Calculated properties

r²SCAN+U predicts that tetragonal SrAcNiO<sub>4</sub> in I4mm, No. 107 has a calculated energy gap E<sub>g</sub> in the insulating spin channel of 2.50 eV.
DFT (r2SCAN) gives YbRuRhGe2 in I-4m2 an absolute local spin moment on Yb including SOC of 0.18 μ_B and a total spin magnetization with SOC of 0.19 μB per formula unit.